{"formula": "CaZnAsI", "sg": "R3̄m", "xc": "HSE06+D3(BJ)", "remark": "doubtful: it includes the strain energy of another functional's geometry", "formation energy [eV atom⁻¹]": -1.27}
{"formula": "NbHf₂Se₂Te₄", "sg": "P3m1", "case": "on the lattice of NbMo2Se2Te4", "xc": "r2SCAN+rVV10", "D(E) averaged from about 0.2 eV below to about 0.2 eV above EF [states/eV per atom]": 0.767}
{"formula": "Pt₇Pd", "sg": "Fm3̄m", "case": "at 6 GPa", "xc": "OFR2", "cell volume per atom [A^3/atom]": 14.7}
{"formula": "Ag₃AuS₂", "sg": "R32", "xc": "r²SCAN", "remark": "without LO-TO splitting", "maximum zone-center phonon frequency (no LO-TO splitting) [cm^-1]": 343}
{"formula": "EuZnIn", "sg": "Imm2", "case": "+1.6% biaxial strain in the (001) plane, other dimensions held", "xc": "PBEsol", "theoretical E_gap [eV]": 0.00}
{"formula": "Cd₂ZnS₂Se", "sg": "Cmc2₁", "xc": "LDA", "hole effective mass mh* harmonically averaged over directions [m_0]": 0.350}
{"formula": "Fe₅Ge", "sg": "P4/mmm", "xc": "PET-OMat-S (machine-learned potential)", "elastic tensor component C44 [GPa]": 80.57, "VRH Poisson's ratio": 0.304, "longitudinal sound velocity vl (polycrystalline) [km s⁻¹]": 5.099, "isotropic aggregate VS [km s⁻¹]": 2.707, "θD from elastic constants [K]": 395.1}
{"formula": "Sc₂H₂FBr₃", "sg": "P3m1", "xc": "HSE06+D3", "cell parameter a [Å]": 3.496, "unit cell dimension c [Å]": 13.09, "density ρ [g cm⁻³]": 4.203, "⟨dNN⟩ [Å]": 2.324, "shortest bond length from Br to its first coordination sphere [Å]": 2.737, "maximum first-shell Br–neighbour separation r_max [Å]": 2.994}
{"formula": "HfMn₂Ga₅", "sg": "I4/mmm", "case": "no spin", "xc": "rVV10", "D(E) averaged from about 0.4 eV below to about 0.4 eV above EF [states/eV per atom]": 1.106}
{"formula": "Ru2RhNiAl4", "sg": "P4mm", "xc": "r²SCAN", "theoretical E_gap [eV]": 0.00}
{"formula": "InAl₄N₂P₃", "sg": "R3m", "case": "+2% biaxial strain in the (0001) plane, other dimensions held", "xc": "GW (G0W0@r2SCAN)", "theoretical E_gap [eV]": 0.92}
{"formula": "MoCrRuB₂", "sg": "Pnnm", "xc": "PBE", "highest spin moment of any atom [μ_B]": 0.000}